At the DFT (r2SCAN) level, a complex of a C antisite on the Si site and substitutional N on the C site (C_Si–N_C) in 4H-silicon carbide (4H phase, q = +1, Si and C lattice sites with 4 Si–C distances of 1.88–1.89 Å and 4 C–Si distances of 1.88–1.90 Å, respectively) (remark: such values missed their lab check) shows an initial-state C 1s binding-energy shift from the perfect crystal (one atom 1.3 Å from the defect's centre) of 4.41 eV, an initial-state C 1s binding-energy shift from the perfect crystal (one atom 2.1 Å from the defect's centre, the lower in value of 2 sorts there) of 1.56 eV, an initial-state C 1s binding-energy shift from the perfect crystal (mean over 2 atoms 2.1 Å from the defect's centre, the higher in value of 2 sorts there) of 1.63 eV, an initial-state C 1s binding-energy shift from the perfect crystal (mean over 2 atoms 3.8 Å from the defect's centre) of 0.23 eV and an initial-state C 1s binding-energy shift from the perfect crystal (mean over 2 atoms 4.0 Å from the defect's centre) of 0.16 eV.